First-principles data

1. tetragonal Au₁₂Zn₃In (P4/mmm): r²SCAN worst-axis ρ_0λ 11.9 ×10⁻¹⁶ Ω m²
2. orthorhombic La₆Si₂Bi (Immm): r²SCAN worst-axis ρ_0λ 45.8 ×10⁻¹⁶ Ω m², current spin polarisation P 28 %
3. monoclinic NbV₅Ga₆ (P2/m): r²SCAN worst-axis ρ_0λ 24.4 ×10⁻¹⁶ Ω m²
4. tetragonal Ca₂Pt₄Ge₃P (P4̄m2): r²SCAN worst-axis ρ_0λ 74.6 ×10⁻¹⁶ Ω m²